First-principles data

HSE06 ΔSCF gives a Si atom (bonded to 3 Si at 2.35 to 2.41 Å; 3.5 Å from the defect's centre; 8.4 Å into the Si from the interface) at a Si vacancy (charge -2; 6.7 Å into the Si from the interface) in a stack of SiO2/Si(110) (remark: atoms' shifts narrowly missed their lab check; one small model of the interface; the frozen core made Si's shifts 12% too large in test molecules) a Si 2p CLS vs. the same atom with the defect absent of -0.99 eV.